DFT results

| crystal | space group | case | method | remark | top zone-centre optical mode [cm⁻¹] |
|---|---|---|---|---|---|
| KBaV2O6 | Fm-3m | - | PBEsol | without LO-TO splitting | 724 |
| CdSiP2 | I-42d | +3.6% uniaxial strain along [110] | r²SCAN | without LO-TO splitting | 476 |